DFT results

SnCoFe<sub>7</sub>Ta<sub>3</sub> [R3m, rhombohedral] was studied in GGA-PBEsol, where its net magnetization equals 0.89 μB per atom.
Within r2SCAN+rVV10, Mn<sub>2</sub>TaGe (110) [Fm-3m, cubic] (thickness t = 4.2 Å) is found to have a net magnetization of 1.28 μB per atom.
Within HSE, the (110) surface of Fe4PtPd2Ni3 [P4mm] (7.4 Å film) is found to have a net magnetization of 1.61 μB per atom.
Within r²SCAN, ZrFe<sub>2</sub>SrO<sub>6</sub> (110) [Pmn2<sub>1</sub>, orthorhombic] (thickness t = 8.8 Å) (remark: not the ground state; doubtful: the result may owe much to the strain of another method's geometry) is found to have a net magnetization of 0.90 μB per atom.
Mn2Ni4Zn3 [C2/m] was studied in r²SCAN, where its net magnetization equals 0.94 μB per atom.
Within PBEsol+SOC, a (001) surface slab of PtCo<sub>2</sub> (film thickness ~11 Å) is found to have a net magnetization of 1.33 μB per atom.
Pt<sub>2</sub>Fe (001) [I4/mmm, tetragonal] (thickness t = 11.3 Å) was studied in HSE, where its net magnetization equals 1.35 μB per atom.
Within GGA-PBEsol, CrTi<sub>2</sub>Zr<sub>2</sub>N<sub>5</sub> [I4/mmm, tetragonal] is found to have a net magnetization of 0.25 μB per atom.